Computed values

C18H42N4O4 (P-1, triclinic) by r2SCAN+rVV10 -> elastic constant C11 42.9 GPa, elastic constant C12 19.0 GPa, elastic constant C13 10.4 GPa, elastic constant C22 45.2 GPa, elastic constant C23 18.0 GPa, elastic constant C33 20.9 GPa
C7H7NO4S (P21/c) by r2SCAN+rVV10 shifted to the HSE06 gap -> energy at which direct absorption first reaches 1 per micrometre 3.87 eV, calculated E_onset − E_g 0.00 eV, energy at which direct absorption first reaches 10 per micrometre 3.96 eV, optical absorption coefficient for vertical transitions at a wavelength of 589 nm 0.00 per μm, theoretical maximum power conversion efficiency of a 0.5 μm thick solar cell from direct absorption 0.1 %
ScRuSbO6 (P42nm, tetragonal) by r²SCAN -> average electron effective mass 4.50 m0
LaPd4As3 (P4/mmm, tetragonal) by r²SCAN -> real part of the relative permittivity at 633 nm -2.6, Im(ε) at 633 nm 14
YNiZn (P-62m, hexagonal) by r²SCAN -> N_4d(E_F) of Y in states/(eV·Y atom) 1.02, N_3d(E_F) of Ni in states/(eV·Ni atom) 0.45, N_3d(E_F) of Zn in states/(eV·Zn atom) 0.010
DyRhZn (Pnma, orthorhombic) by r²SCAN (remark: metallic, and in good metals electrons carry most of the heat) -> Pugh's ductility index (B/G) 3.37, v_l 3.97 km/s, transverse sound velocity 1.83 km/s, average sound speed v_avg 2.06 km/s, Debye characteristic temperature 232 K, lower limit of lattice thermal conductivity 0.61 W/(m K)
In5S5Cl (P21/m, monoclinic) by r2SCAN with spin–orbit coupling -> valence-band spin splitting Δ_v 0.00 meV, k-linear spin-splitting coefficient of the valence band 0.00 eV Å, spin-orbit-induced spin splitting in the conduction band 0.00 meV, conduction-band spin-splitting coefficient α 0.00 eV Å
SbAsTe3 (Pnma) by r2SCAN+rVV10 shifted to the HSE06 gap -> refractive index along the a axis at 589 nm 5.10, n_b(589 nm) 5.24, index of refraction for c-polarized light (589 nm) 6.20